MoO2Cl2 adsorbed on Si-terminated Mo3Si(110) precovered with 8.9 Si per nm², 1.35 nm² cell | rev-vdW-DF2 (remark: an adsorbed state may be short-lived) | closest Mo(ads)–Si(surf) contact: 2.51 Å | closest O(ads)–Si(surf) contact: 1.66 Å | length of the longest Mo-Cl bond within the adsorbed species: 2.33 Å | length of the longest Mo-O bond within the adsorbed species: 2.32 Å
Mo(PF3) on the Si-terminated (110) surface of Mo5Si3 | rev-vdW-DF2 (remark: a ligand is bound by another atom than usual) | closest Mo(ads)–Si(surf) contact: 2.37 Å | shortest bond between an Mo atom of the adsorbate and an Mo atom of the surface: 2.88 Å | closest P(ads)–Mo(surf) contact: 2.31 Å | length of the longest F-P bond within the adsorbed species: 1.73 Å | Mo-F bond length of the adsorbed species: 2.25 Å